Simulation summary

formula, space group, system, expt., functional, remark, result
Cu5In, C2/m, -, -, DFT (LDA), -, N(E) within ~0.2 eV of E_F 0.309 states/eV per atom
Pt3TeSSe4, P3m1, +2% biaxial strain in the (0001) plane, -, r2SCAN+D3(BJ), -, cell length a 3.829 angstrom; length of lattice vector c 14.93 angstrom; density 9.294 g/cm³; mean nearest-neighbor separation 2.537 angstrom; shortest S–X distance (X in the first shell) 2.499 angstrom; d_max from S to its first coordination shell 2.499 angstrom
Co₄Ir₃Ni, C222, -, -, r2SCAN+rVV10, -, volume 12.2 Å^3/atom
Hf2ZrAgN, P4/mmm, -, -, PET-OMat-S (machine-learned potential), -, volume 17.5 Å^3/atom
TaW4Ru, Cmm2, -, -, DFT-HSE06, -, N(E) within ~0.2 eV of E_F 0.567 states/eV per atom
AlDyO₃, R3̄c, -, "AlDyO3 (Pnma): ordered moment = 8.2 μB (for Dy, 1.5 K)", PBEsol+SOC, -, maximum site-projected spin moment 4.754 Bohr magnetons; maximum magnitude of the site-projected orbital moment 2.824 Bohr magnetons
C₄Sn₃Ti, P3m1, -, -, DFT-PBEsol, -, calculated bandgap energy 0.86 eV
C₄K₃N₄Na, Fmm2, -, -, DFT-PBEsol, doubtful, direction-averaged hole mass m_h (harmonic mean) 4.013 m0
Ba₂O₆PdTi, Fm3̄m, -, -, WC, -, "calculated direct gap E_g,dir 0.570 eV"
Ge₃SiY₄, Cm, -, -, WC, -, N(E) within ~0.4 eV of E_F 0.526 states/eV per atom
PbRu, Pm3̄m, in the unit cell of RuSn, -, DFT-PBEsol, without LO-TO splitting, highest optical phonon frequency at Γ 178 cm⁻¹
S₃Se₅Sn₃Ti, P3m1, "ε_[11̄00] = +0.8%, uniaxial", -, HISS, "doubtful: the cells may differ in a second way, such as a distortion that only some of them made, so their differences needn't come from the stated change", "calculated direct gap E_g,dir 1.422 eV"